DFT (r2SCAN) predicts that Ti₂MoFe₆ in P6̄2m, hexagonal has a D_calc of 7.36 g/cm³, a ΔE vs. competing phases of 71 meV/atom, an E_coh of 4.85 eV atom⁻¹ and a density of states at the Fermi energy of 0.65 per eV per atom.

PBEsol+DMFT at 600 K with a fixed double counting gives NiPd2 in Pnma (double counting: fixed, bands: pbesol, kelvin: 600) a DMFT magnetic-ion character of the band-edge states (lesser of the two edge values, 0 if there is no gap or a broad band defines it) of 0.00 %.

DFT (r2SCAN) gives Cu₃TaO₄ in P1̄, triclinic a D_calc of 6.94 g/cm³, a ΔE vs. competing phases of 42 meV/atom and an E_coh of 5.47 eV atom⁻¹.

DFT (r2SCAN) gives MgW2MoN6 in R3m a formation energy per atom of -0.66 eV atom⁻¹.

DFT (r2SCAN) predicts that Sr₉Ni₂Pd₁₉ in R3̄m, rhombohedral has a D_calc of 8.28 g/cm³, a ΔE vs. competing phases of 23 meV/atom, an E_coh of 4.02 eV atom⁻¹ and a density of states at the Fermi energy of 0.34 per eV per atom.

r2SCAN+U predicts that CuCd₂O₃ in C2/c, monoclinic has a calculated smallest direct gap of 0.54 eV.

r2SCAN+rVV10 gives Zn₃Sb₂P₄ in I2₁2₁2₁, orthorhombic a formation energy per atom of -0.12 eV atom⁻¹.

DFT (r2SCAN) predicts that Fe₃GaAl₂ in Pmmm, orthorhombic has a formation energy per atom of -0.16 eV atom⁻¹.